Crystal, Space group, Case, Functional, Remark, Result
β-Si3N4, -, "Os replacing Si, net spin 2 μB at charge -4 and 1 μB at charge -5, in a metastable form at charge -5", HSE, one charge is never the lowest (negative U); the spin is unsure; an unsure charge correction, configuration coordinate displacement ΔQ for the -4/-5 transition 3.62 amu^½ Å; maximum displacement of any atom between the q = -4 and q = -5 geometries 0.48 Å
monoclinic HfO2, P21/c, "Rh on Hf's site, net spin 2 μB at charge +1 and 1 μB at charge 0", DD-r2SCAN, the spin is unsure, configuration coordinate displacement ΔQ for the +1/0 transition 2.82 amu^½ Å; maximum displacement of any atom between the q = +1 and q = 0 geometries 0.19 Å
Si, -, "Rh on a lattice site, net spin 0 μB at charge +1 and 1 μB at charge 0", HISS, -, configuration coordinate displacement ΔQ for the +1/0 transition 2.37 amu^½ Å; maximum displacement of any atom between the q = +1 and q = 0 geometries 0.15 Å
α-quartz SiO2, P3221, "Zn on Si's site, net spin 2 μB at charge +2 and 1 μB at charge +1", HISS, it has rearranged away from the named sites; the same atoms are lower as another defect; the spin is unsure, configuration coordinate displacement ΔQ for the +2/+1 transition 4.83 amu^½ Å; maximum displacement of any atom between the q = +2 and q = +1 geometries 0.42 Å
4H-SiC, -, "Be replacing C, on the quasi-cubic site of C, net spin 2 μB at charge 0 and 1 μB at charge -1", DD-r2SCAN, the same atoms are lower as another defect; the spin is unsure, configuration coordinate displacement ΔQ for the 0/-1 transition 1.08 amu^½ Å; maximum displacement of any atom between the q = 0 and q = -1 geometries 0.09 Å
zinc blende SiGe, -, "Co replacing Si, an ordered alloy, net spin 2 μB at charge -1 and 3 μB at charge -2", r²SCAN, -, configuration coordinate displacement ΔQ for the -1/-2 transition 1.78 amu^½ Å; maximum displacement of any atom between the q = -1 and q = -2 geometries 0.07 Å
wurtzite GaN, P63mc, "Mn on Ga's site next to a vacancy of Ga, net spin 3 μB at charge -2 and 4 μB at charge -3", r²SCAN, -, configuration coordinate displacement ΔQ for the -2/-3 transition 1.57 amu^½ Å; maximum displacement of any atom between the q = -2 and q = -3 geometries 0.16 Å
ZnGaInO4, "P2/m, no. 10", "Re replacing Ga, with its cations ordered, net spin 1 μB at charge +3 and 2 μB at charge +2", r²SCAN, -, configuration coordinate displacement ΔQ for the +3/+2 transition 2.05 amu^½ Å; maximum displacement of any atom between the q = +3 and q = +2 geometries 0.07 Å
β-Ga2O3, "C2/m, no. 12", "C replacing O, on the O site with 3 Ga neighbours at a mean 1.91 Å, net spin 1 μB at charge +3 and 0 μB at charge +2, in a metastable form at charge +3", r²SCAN, it has rearranged away from the named sites; one charge is never the lowest (negative U), configuration coordinate displacement ΔQ for the +3/+2 transition 2.81 amu^½ Å; maximum displacement of any atom between the q = +3 and q = +2 geometries 0.18 Å
near-interface N vacancy in Si3N4/Si(001), -, "2.4 Å into the amorphous Si3N4 from interface 1, at a site bonded to 3 Si", HSE, one site in one model; a metastable level; this method missed its lab check; includes rebonding, configuration coordinate displacement ΔQ for the 0/-1 transition 7.9 amu^½ Å
CuAu-I ordered InGaAs2, P-4m2, "Nb on Ga's site, net spin 1 μB at charge +1 and 2 μB at charge 0", r²SCAN, -, configuration coordinate displacement ΔQ for the +1/0 transition 1.33 amu^½ Å; maximum displacement of any atom between the q = +1 and q = 0 geometries 0.05 Å